First-principles data

orthorhombic barium digermanide was studied in r²SCAN, where its bulk modulus equals 32 GPa.

Within PBEsol, Ni₂MnGa in #225 is found to have a shear modulus of 44 GPa and a Young's modulus of 122 GPa.